Al2IrMgBa (P4/mmm, #123) by r²SCAN -> iridium electric field gradient (V_zz) 4.42 ×10²¹ V/m², quadrupole asymmetry parameter for iridium 0.00, Ir NQCC (absolute value) 87.2 MHz, highest Ir NQR frequency 43.6 MHz
orthorhombic ZnAs, O-for-As substitution by HSE06 -> (+1/-1) thermodynamic transition level above the valence band edge 0.39 eV, (+1/-1) thermodynamic transition level below the conduction band edge 0.52 eV
Cr2C (P-3m1, #164) by r2SCAN + spin-orbit coupling -> orbital moment per Cr atom for M ∥ [−0.05 −0.10 1] -0.006 Bohr magnetons
Pt2Rh3La (P6/mmm, #191) by r²SCAN -> platinum electric field gradient (V_zz) -13.6 ×10²¹ V/m², quadrupole asymmetry parameter for platinum 0.00